Computed values

compound, space group, case, method, remark, result
Rh2O3(II)-type aluminum(III) oxide, -, Mg_{Al}, r2SCAN with HSE06 band edges, further charges may be stable, free-to-bound emission linewidth at 300 K (electron capture in charge state 0) 0.85 eV
Ag2SnTe2Se, Cmc21, "(110) surface, ending in SnTeSe over Ag, from the bulk band edges", r2SCAN+rVV10, -, IP 5.21 eV
CuS3Sb(11-20) slab, "R-3, no. 148", terminated by S over 2 S and Cu2Sb2, r2SCAN+rVV10, -, surface energy 0.57 J/m^2
Zn2Sn2AsP3, C2, "C on As's site, in the growth that favours it most", r2SCAN with HSE06 band edges, -, E_form at the VBM (q = 0) 3.01 eV; E_form at the VBM (q = -1) 3.03 eV
argutite (germanium(IV) oxide), -, As_{Ge}–N_{O} pair, HSE06 hybrid DFT, As_Ge–N_O(+6) may not be converged; the host may rearrange around As_Ge–N_O(+6); shallow levels aren't counted, maximum stable defect charge q 6 e
monoclinic hafnium(IV) oxide, -, W_{Hf}–O_{i} pair, PBE0, -, (0/1−) charge transition level above the VBM 3.68 eV
Mo0.5Cr0.5P4, "C2/c, no. 15", disordered solid solution, r2SCAN meta-GGA, -, average sphere-integrated spin moment magnitude per Cr atom 1.16 μB; average sphere-integrated spin moment magnitude per Mo atom 0.16 μB
B6Ba2MgO12, "R-3, no. 148", V_{Mg}, r2SCAN with HSE06 band edges, -, number of unpaired electrons (q = +2) 0.00; number of unpaired electrons (q = +1) 1; number of unpaired electrons (q = 0) 0.00; number of unpaired electrons (q = -1) 1; number of unpaired electrons (q = -2) 0.00
Fe3Co intermetallic, "Cmcm, no. 63", "(001) face, terminated by Fe3Co over Fe3Co", r2SCAN meta-GGA, -, surface energy 2.65 J/m^2
silicon(IV) oxide(011) slab, "Ibam, no. 72", terminated by O over Si, r2SCAN meta-GGA, -, calculated surface electronic gap 2.54 eV
DyOs2Si2, I4/mmm, "(001) surface, ending in Dy over Si", r2SCAN meta-GGA, -, vacuum work function 2.60 eV
inverse spinel magnesium gallium oxide, "Imma, no. 74", "Zn_{Ga}, 4e (0, 0.25, 0.63)", r2SCAN with HSE06 band edges, further charges may be stable, free-to-bound emission linewidth at 300 K (electron capture in charge state 0) 0.68 eV